Q: What does r2SCAN give for a Ga atom (neighbours O at 1.86, 1.88, 1.93 and 2.17 Å; H at 1.63 Å; nearest metal Zn at 2.89 Å; 1.63 Å from the defect) at an O vacancy holding one H (charge -1; as H on metal; the missing O was bonded to 1 In, 1 Ga and 2 Zn; nearest metals Zn at 1.6 Å, Zn at 1.8 Å, Ga at 2.2 Å, In at 2.3 Å and Zn at 2.6 Å) in amorphous In-Ga-Zn oxide (In:Ga:Zn = 1:3:6) (remark: not checked against measurements; a learned potential made the glass; it may ionize in a larger cell; metals trap two of the electrons, and in HSE06 such forms are almost never as stable as charge +1; without the cell's charged background, about 0.2 eV higher per unit of positive charge; with the core hole its sign may differ)?
A: The initial-state chemical shift of the Ga 1s binding energy from its mean in the defect-free film is -0.06 eV and the initial-state Ga 1s core-level binding energy shift relative to the same atom in the defect-free structure is 0.01 eV.

Task: estimate the HSE06 band edges on the r2SCAN+rVV10 line-up result for a shorted MIM capacitor with a wurtzite Zn0.67Mg0.33O(0001) dielectric and Ta(110) electrodes (8-cation-plane film, ordering with zigzag chains of the rarer cation, bcc Ta electrodes strained to the film lattice, single-domain polarization) (remark: this method missed its lab check; an interface reacted; carriers spilled into the film in r2SCAN+rVV10, so barriers and fields reflect a pinned band edge, not the interface).
Answer: E_C − E_F at the interface that the polarisation points away from -0.02 eV, n-type Schottky barrier with polarisation pointing towards the interface 0.09 eV, p-type SBH (polarization away from the interface) 3.48 eV and φ_Bp at the interface where P points from the film into the electrode 3.37 eV

Task: estimate the r2SCAN result for a substitutional Gd impurity at the Zn site (Gd_Zn) in ZnInGaO4 (space group R3m) (modeled as ordered, charge state q = +1).
Answer: Gd off-centering distance d_off 0.02 Å

Q: What does transition-state theory on HSE06-D3(BJ)//r2SCAN+rVV10 with a CCSD(T) cluster correction give for the reaction Ga(CH3)3(g) + H* → Ga(CH3)2* + CH4(g) (exchange with a surface group; the two bonds swap partners) at a surface Ge atom next to Si on H-covered Si(001)-2×1 (2.36 nm² cell) (remark: not checked against measurements)?
A: The base-10 logarithm of the forward reaction rate (s⁻¹ per vacant site) for the gaseous reactant at 1 Torr and 400 °C is -3.8, the base-10 logarithm of the forward reaction rate (s⁻¹ per vacant site) for the gaseous reactant at 1 Torr and 600 °C is -2.6, the base-10 logarithm of the forward reaction rate (s⁻¹ per vacant site) for the gaseous reactant at 1 Torr and 800 °C is -1.8, the base-10 logarithm of the forward reaction rate (s⁻¹ per vacant site) for the gaseous reactant at 1 Torr and 1000 °C is -1.2, the log10 of the first-order rate constant in s⁻¹ for barrier crossing from the adsorbed state at 400 °C is 4.0 and the log10 of the first-order rate constant in s⁻¹ for barrier crossing from the adsorbed state at 600 °C is 5.9.

Task: estimate the RPBE on rescaled r2SCAN geometries result for S bound to the Nb vacancy in NbAl3 (space group I4/mmm) (remark: not checked against measurements).
Answer: log₁₀(N_vac/N_host) for a trapped S fraction of 0.5 at T = 100 °C -53.2, log₁₀(N_vac/N_host) for a trapped S fraction of 0.5 at T = 400 °C -29.9 and log₁₀(N_vac/N_host) for a trapped S fraction of 0.5 at T = 800 °C -19.0

Task: estimate the TASK on r2SCAN geometries result for InAlP2 (P-4m2) with Si on 6.25% of the In sites (6.8×10²⁰ cm⁻³) (ordered alloy, periodic array of neutral dopants, at the undoped r2SCAN lattice, no spin-orbit coupling) (remark: the same calculation in HSE06 missed its lab check; the band edge that is followed isn't the host's outermost in this method).
Answer: calculated doping-induced band gap change between the host-like band edges -0.071 eV

Task: estimate the LAK ΔSCF on r2SCAN geometries result for an O atom (of a hydroxyl; neighbours In at 2.09 Å (which has 4 O), In at 2.35 Å (7 O), In at 2.53 Å (6 O); H at 0.974 Å; 0.97 Å from the defect) at interstitial H (charge -1; as a hydroxyl; nearest metals Ga at 2.3 Å, In at 2.4 Å, In at 2.5 Å, In at 2.7 Å and In at 2.8 Å) in amorphous In-Ga-O with In:Ga = 2:1 (remark: a learned potential made the glass; it may ionize in a larger cell; metals trap two of the electrons, and in HSE06 such forms are almost never as stable as charge +1; without the cell's charged background, about 0.2 eV higher per unit of positive charge).
Answer: O 1s core-level shift (CLS) from the mean O binding energy in the pristine film 0.95 eV

Task: estimate the RPBE//rev-vdW-DF2 result for the reaction Ir(Me-amd)(CO)2* → Ir(Me-amd)(CO)* + CO* on Ir(111) precovered with 5.6 CO per nm² (1.61 nm² cell, Me-amd: N,N'-dimethylacetamidinate) (remark: the barrier may be too high, as the path starts above the reactants' lowest state; the reactant is unbound in this method, so this means little; the top lies below the separated reactants or products).
Answer: activation energy from the adsorbed reactant -0.15 eV

Q: What does r2SCAN give for a single B atom inserted into amorphous TaN (mean of the per-cell values) (remark: not checked against measurements; the glass itself settled at a site, which makes this unsure; a most stable site has a host atom moved to another place, and a lower one may have been missed; a learned potential made the glass)?
A: The zero-point vibrational correction to E_a for diffusion is -0.03 eV.

Q: What does r2SCAN give for interstitial Pt (Pt_i) diffusion in beta-SiC (path: the lowest for long-range travel, charge +2) (remark: a rival form or path lies close; not checked against measurements)?
A: The activation energy for migration under hydrostatic strain, volume change -1.5% is 2.217 eV, the activation energy for migration under hydrostatic strain, volume change +1.5% is 2.405 eV, the migration energy at -2% biaxial strain in the (001) plane for the most favorable orientation is 1.719 eV, the migration energy at +2% biaxial strain in the (001) plane for the most favorable orientation is 2.134 eV, the lowest migration barrier over all orientations with uniaxial stress along [110] giving -1% strain is 2.085 eV and the lowest migration barrier over all orientations with uniaxial stress along [110] giving +1% strain is 2.276 eV.

Task: estimate the r2SCAN molecular dynamics result for one impact of a neutral 25 eV Ar atom on (110) face of silicon with one hydrogen atom bonded to each outermost atom (perpendicular incidence, path 1.30 Å from H lying 1.2 Å above the top and 1.31 Å from Si lying at the top itself, slab temperature 0 K, depths referenced to the highest host atom, positive downward) (remark: one trajectory, not a mean).
Answer: projectile's kinetic energy 42.4 fs into the simulation 11.69 eV, projectile's kinetic energy 50.9 fs into the simulation 10.06 eV, projectile's kinetic energy 61.2 fs into the simulation 3.65 eV, projectile's kinetic energy 102.8 fs into the simulation 0.66 eV, projectile's kinetic energy 207.5 fs into the simulation 0.76 eV and projectile's kinetic energy 304.3 fs into the simulation 1.90 eV

Task: estimate the r2SCAN+rVV10//rev-vdW-DF2 result for the reaction Ru(Me-amd)2(CO)2* + O* → Ru(CH3NC(CH3)NCH2)(Me-amd)(CO)2* + OH* on Ru(10-15) precovered with 5.9 O per nm² (1.69 nm² cell, Me-amd: N,N'-dimethylacetamidinate) (remark: the same calculation in rev-vdW-DF2 missed its lab check on clean surfaces' barriers; the layer rearranges into a higher form than its reference, and a lower one may exist; the search may have missed a lower arrangement of the layer).
Answer: barrier height from the separately adsorbed reactants 2.05 eV

Q: What does r2SCAN give for the vacancy-Y pair (Vac_O–Y_Al) in α-Al2O3 (net charge 0 e) (remark: the vacancy's electrons may be shared out unevenly)?
A: The mean Bader charge on 3 O atoms at 2.7 Å from the defect centre is -1.69 e, the Bader effective charge of an individual O atom at a distance of 2.8 Å from the defect center is -1.68 e, the mean Bader charge on 2 O atoms at 3.1 Å from the defect centre is -1.67 e, the mean Bader charge on 2 O atoms at 3.3 Å from the defect centre is -1.70 e and the Bader effective charge of an individual O atom at a distance of 4.9 Å from the defect center is -1.67 e.

Task: estimate the HSE06 result for C on Ge's site next to Ga on Ge's site in diamond-cubic Ge (space group Fd-3m) (in its lowest form at each charge).
Answer: Ω_rel for q = -1 with E_F at the valence-band maximum -27.5 Å^3, V_rel (q = -1, E_F = CBM) -35.6 Å^3, change in formation energy per unit tensile biaxial strain in the (001) plane for charge state -1 with the Fermi level at the valence band maximum 162 meV/%, lowest slope of formation energy vs. tensile strain among defect orientations, uniaxial stress along [110], charge -1, Fermi level at the valence band maximum 77 meV/% and strain coefficient of the formation energy (tension positive) for uniaxial loading along [110] with free lateral relaxation, most positive over orientations, charge -1, Fermi level at E_V 81 meV/%

Q: What does DD-r2SCAN give for the Ti-Si pair (Ti_Hf–Si_Hf) in monoclinic HfO2 (lowest-energy configuration for each charge state) (remark: the supercell may bias an open shell's anisotropy; not checked against measurements)?
A: The change in formation energy per unit tensile biaxial strain in the (001) plane for charge state -1 with the Fermi level at the valence band maximum is 165 meV/% and the formation energy strain slope, uniaxial tension ∥ [100], q = -1, E_F − E_VBM = 0 is -2 meV/%.

Task: estimate the one-shot HSE06 on r2SCAN+rVV10 orbitals and geometries result for a self-standing CeO2(111) film of 5 cationic layers derived from the bulk Fm-3m fluorite structure (each face losing 1 O per 51 Å² and gaining 2 Cl for every O lost) (remark: not checked against measurements; one-shot gaps come out too wide in this compound; the k-mesh can miss a band edge).
Answer: electron affinity χ (two-surface average) 4.19 eV and calculated E_g (counting any surface states) 3.97 eV

Q: What does r2SCAN with half a core hole give for an O atom (neighbours In at 2.05 Å (which has 5 O), In at 2.09 Å (5 O), In at 2.21 Å (6 O)) in amorphous In-Zn-O with In:Zn = 1:1 (defect-free, melt-quenched sample 7, broadened by 1 eV, energy scale aligned to the experimental peak of ZnO) (remark: such values missed their lab check; a learned potential made the glass)?
A: The O K-edge onset energy (σ = 0.25 Mb) is 530.73 eV, the O K-edge XAS centroid (528–548 eV) is 538.26 eV, the photon energy of the 1st of 4 absorption maxima at the oxygen K edge is 533.6 eV, the O K-edge absorption peak energy (2nd of 4 peaks) is 536.6 eV, the energy of the 3rd of 4 absorption maxima at the oxygen K edge is 538.5 eV and the E_peak (O K-edge XAS, peak 4 of 4) is 545.1 eV.

Task: estimate the r2SCAN+rVV10 result for an F atom (in F5Mo; bonded to Mo, and to 2 La of the surface; F-Mo 1.93 Å, F-surface La 2.84 to 2.87 Å; one of 2 alike) of reacted MoF6 (split into F5MoO (with O from the slab, on La) and F (on La)) on bare hexagonal La2O3(0001) surface (surface coverage 0.83 nm⁻²) (remark: other products may be lower).
Answer: height above the topmost non-hydrogen atom of the adsorbate-free surface 1.3 Å

Task: estimate the HSE06 result for a substitutional N impurity at the O site (N_O) in monoclinic ZrO2 (space group P21/c) (O site in a shell of 3 Zr, mean radius 2.09 Å, charge states +2 and +1 with net moments of 1 μB and 0 μB respectively, the +1 state being metastable) (remark: it has rearranged away from the named sites; one charge is never the lowest (negative U)).
Answer: (2+/1+) double donor level above the valence band 2.19 eV and (2+/1+) double donor level below the conduction band 3.10 eV

Q: What does DD-r2SCAN give for Ti on Ga's site next to a vacancy of O in beta-Ga2O3 (space group C2/m) (on the Ga site with 6 O neighbours at a mean 2.00 Å and the O site with 3 Ga neighbours at a mean 1.87 Å, net spin 1 μB at charge +2 and 0 μB at charge +1, in a metastable form at charge +2) (remark: one charge is never the lowest (negative U); the pair isn't bound at some charges; such values missed their lab check)?
A: The 0 K emission peak width (FWHM) for capture of a CBM electron by the +2 charge state is 0.54 eV.

Q: What does r2SCAN with semicore states give for an In atom (bonded to 5 O at 2.05 to 2.22 Å) in amorphous In-Ga-O with In:Ga = 3:1 (no defects, quench #8) (remark: such values missed their lab check, which had only other elements; a learned potential made the glass)?
A: The QCC C_Q for In-115 is -224 MHz.

Task: estimate the r2SCAN ΔSCF on r2SCAN+rVV10 geometries result for a Cl atom (bonded to Al, and to Mo of the surface) of intact adsorbed AlMeCl2 on bare Mo(110) (coverage 0.89 per nm²) (remark: its lab check passed, but had no case like this; at best metastable, as a reacted form is lower).
Answer: Cl 2p3/2 core-level binding energy (CLBE, Fermi-level reference, aligned to one measured peak) 198.95 eV

Q: What does TASK give for Si-site P near the boundary between SiO2 and polar-face 4H-SiC (at a depth of 5.8 Å in 4H-SiC, measured from interface 1 between its Si face (0001) and SiO2) (remark: one site in one model; shallow levels aren't counted)?
A: The energetically favored charge state across the whole 4H-SiC bandgap is 1 e.

Task: estimate the r2SCAN on HSE06 geometries result for a substitutional Li impurity at the Ga site (Li_Ga) in GaP (charge -1, spin 1/2, about C3v symmetry, nucleus: P with 3 Ga at 2.34 Å and 1 Li at 2.54 Å, with the most spin) (remark: the isotropic part lacks core polarization).
Answer: isotropic ³¹P hyperfine coupling constant 168 MHz and ³¹P anisotropic hyperfine coupling constant b (A∥ = a + 2b) 124 MHz